DFT results

With PET-MAD-S 1.6 (machine-learned potential), we obtain for In substituting for Ge (site 1 of 3) in Ca2Pt3AuGe4 (C222) (1 in 12) a substitution energy of 0.1 eV.
With MACE-MPA-0 (machine-learned potential), we obtain for hexagonal Mg3RhCu2In3 (P-62m) a formation energy per atom of -0.2 eV atom⁻¹.
With r2SCAN meta-GGA, we obtain for a rhombohedral SrAu3(11-20) slab (R-3m) (4.7 Å thick film) a surface energy γ of 0.8 J/m^2.
Calculations on a neutral vacancy on the Pd sublattice (site 2 of 5) in tetragonal ZrPd14In (P4/mmm) (32-atom host supercell, chemical potentials taken from the elemental phases) with HSE06 hybrid DFT (remark: doubtful: it includes the strain energy of another functional's geometry) yield an E_form of 1.2 eV.
With HISS, we obtain for Zn replacing Ga (next to 1 In, 1 S and 2 Se) in a sheet of ordered In0.25Ga0.75Se0.75S0.25 (substituted fraction x = 1/12) (remark: doubtful) an E_vac − E_VBM of 6.4 eV.
Calculations on a rhombohedral Ir3Cu2(10-11) slab (R-3m) (9.2 Å thick film) with BLYP yield a DOS near E_F (about ±0.2 eV) of 1.163 states/eV per atom.
Calculations on a tetragonal BeGeSb2(110) slab (I-42d) (10.3 Å thick film) with HISS yield a conduction band minimum below the vacuum level of 4.6 eV.
Calculations on tetragonal ordered Cd2Se0.5S0.5Po (I-4) with PET-MAD-S 1.6 (machine-learned potential) yield a G_H of 13.12 GPa, a Hill Young's modulus E_H of 35.72 GPa, a highest phonon frequency at q = 0 for the cell used in the calculation of 244.1 cm-1, a ΔE_mix vs. I-42d Cd2SPo and I-42d Cd2SePo of 0.260 meV/atom, a Poisson's ratio (Voigt–Reuss–Hill average) of 0.361 and a polycrystalline longitudinal sound velocity of 3.092 km/s.
With r2SCAN+SOC, we obtain for a neutral Mg-on-Ag antisite (site 3 of 3) in MgAg3 (C2/m) (32-atom cell) a DOS near E_F (about ±0.4 eV) of 0.264 states/eV per atom.
With MACE-MPA-0 (machine-learned potential), we obtain for Sb replacing Ge in cubic Ta6AlGe (Pm-3) (substituted fraction x = 1/4) a substitution energy of 0.5 eV.
Calculations on monoclinic Au7Cd3 (C2/m) with PET-MAD-S 1.6 (machine-learned potential) yield a bulk elastic modulus of 105 GPa.
Calculations on triclinic Pt3Ag2 (P1) with MS-B86bl yield a DOS near E_F (about ±0.4 eV) of 0.861 states/eV per atom.
Calculations on a rhombohedral Co2Ag2Cu(11-20) slab (R3m) (5.3 Å thick film) with DFT (PBEsol) yield a magnetization M of 0.7 μB per atom.
With MS-B86bl, we obtain for rhombohedral HfZrVSe6 (R3) (remark: doubtful: it includes the strain energy of another functional's geometry) a ΔE_mix vs. R-3 Zr2VSe6 and R-3 Hf2VSe6 of 4.311 meV/atom.
With HSE06 hybrid DFT, we obtain for Nb replacing vanadium in tetragonal Ba2VS4 (I4/mmm) (substituted fraction x = 1/5) (remark: doubtful: the average over energy may be far from the value at the Fermi level itself, and can even change the other way) a DOS near E_F (about ±0.4 eV) of 0.049 states/eV per atom and a degree of spin polarisation around E_F of 82.40 %.
With TASK, we obtain for tetragonal PaCl4 (I41/amd) a highest spin magnetic moment among all atomic sites of 1.077 Bohr magnetons.
With DFT (PBEsol), we obtain for a slab model of the (110) surface of WRu3Al2 (t_film ≈ 8 Å, surface ∥ parent {110}_cubic, outermost Al → Cu) a DOS near E_F (about ±0.2 eV) of 0.875 states/eV per atom.
With evGW@r2SCAN, we obtain for Bi replacing Y in fergusonite YNbO4 (substituted fraction x = 1/4) a calculated widest gap in the density of states around E_F of 5.038 eV and a calculated ε(lowest unoccupied) − ε(highest occupied) of 5.038 eV. As measured, undoped YNbO4 (C2/c) has an optical gap of 4.4 eV (luminescence excitation spectrum).
Calculations on Mg substituting for Sb (5-fold site) in a sheet of InSb2S4F (1 in 8) with r2SCAN+D3(BJ)-ATM yield a total spin moment per cell of 1 Bohr magnetons and a highest spin magnetic moment among all atomic sites of 0.182 Bohr magnetons.
With MACE-MPA-0 (machine-learned potential), we obtain for trigonal PdAuIn2 (P-3m1) a G_H of 13.74 GPa, a Hill Young's modulus E_H of 38.80 GPa, a second-order elastic constant C11 of 76.68 GPa, a second-order elastic constant C12 of 69.82 GPa, a second-order elastic constant C13 of 58.67 GPa and a second-order elastic constant C33 of 149.3 GPa.
Calculations on orthorhombic W2IrRh5 (Amm2) with rev-vdW-DF2 (remark: doubtful: it includes the strain energy of another functional's geometry) yield a formation energy per atom of -0.3 eV atom⁻¹.
With HSE06 hybrid DFT, we obtain for a trigonal Si4CGe3(11-20) slab (P3m1) (9.2 Å thick film) an E_vac − E_VBM of 5.1 eV.
With r2SCAN meta-GGA, we obtain for tetragonal CrIr (P4/mmm) (remark: doubtful: the cells may be in different spin or electronic states, so their differences needn't come from the stated change) a DOS near E_F (about ±0.2 eV) of 0.818 states/eV per atom.
With HSE06 hybrid DFT, we obtain for the (100) surface of V2WCr3 (Cmmm) (8.3 Å film) a calculated band gap of 0.0 eV.